{"formula": "IrAl", "sg": "Pm-3m", "case": "freestanding [100]-oriented nanowire, 0.48 nm in diameter,, modeled as a periodic Al₂Ir₂ cell of 4 atoms", "xc": "PBEsol on rescaled r2SCAN geometries", "remark": "not checked against measurements", "excess energy with respect to bulk at 0 K [eV/atom]": 2.027, "surface excess energy based on nominal area at 0 K [J m-2]": 2.90}
{"formula": "tantalum", "sg": "Im-3m", "case": "freestanding [100]-oriented nanowire, 0.46 nm in diameter,, periodic cell containing 3 atoms", "xc": "RPBE on rescaled r2SCAN geometries", "remark": "not checked against measurements", "excess energy with respect to bulk at 0 K [eV/atom]": 2.533, "surface excess energy based on nominal area at 0 K [J m-2]": 2.52}
{"formula": "titanium disilicide", "sg": "Fddd", "case": "freestanding (010) thin film (t = 0.62 nm), 9-atomic-layer slab, Si termination on both sides, each truncated 0.72 Å above the underlying Ti layer, axes chosen so that a < b < c", "xc": "PBEsol on rescaled r2SCAN geometries", "remark": "not checked against measurements", "excess energy with respect to bulk at 0 K [eV/atom]": 0.596, "surface excess energy based on nominal area at 0 K [J m-2]": 2.13}
{"formula": "Pd2Si", "sg": "P-62m", "case": "free-standing 0.96 nm diameter [0001] nanowire, 18 atoms per repeat, as Pd12Si6", "xc": "PBEsol on rescaled r2SCAN geometries", "remark": "not checked against measurements", "excess energy with respect to bulk at 0 K [eV/atom]": 0.723, "surface excess energy based on nominal area at 0 K [J m-2]": 1.99}
{"formula": "rhodium silicide", "sg": "Pnma", "case": "freestanding (001) thin film (t = 0.32 nm), 4 atomic layers thick, Si surface and Rh subsurface layers on each side, 0.93 Å apart before relaxation", "xc": "PBEsol on rescaled r2SCAN geometries", "remark": "not checked against measurements; the relaxation wasn't fully converged", "excess energy with respect to bulk at 0 K [eV/atom]": 1.281, "surface excess energy based on nominal area at 0 K [J m-2]": 2.41}
{"formula": "iridium monosilicide", "sg": "Pnma", "case": "freestanding (100) thin film (t = 0.83 nm), 9 atomic layers thick, Si surface and Ir subsurface layers on each side, 1.00 Å apart before relaxation", "xc": "PBEsol on rescaled r2SCAN geometries", "remark": "not checked against measurements", "excess energy with respect to bulk at 0 K [eV/atom]": 0.601, "surface excess energy based on nominal area at 0 K [J m-2]": 2.85}
{"formula": "niobium", "sg": "Im-3m", "case": "freestanding (100) thin film (t = 0.5 nm), 3 ML thick", "xc": "r2SCAN", "remark": "not checked against measurements", "excess energy with respect to bulk at 0 K [eV/atom]": 1.066, "surface excess energy based on nominal area at 0 K [J m-2]": 2.33}
{"formula": "cobalt aluminide", "sg": "Pm-3m", "case": "freestanding (100) thin film (t = 0.42 nm), 3-layer slab, Al-terminated on both sides", "xc": "RPBE on rescaled PBEsol geometries", "remark": "not checked against measurements", "E − E_bulk per atom (0 K, μ of excess atoms set to that of metallic Al) [eV/atom]": 0.407, "surface energy per nominal area at 0 K (excess atoms referenced to Al metal) [J m-2]": 1.19}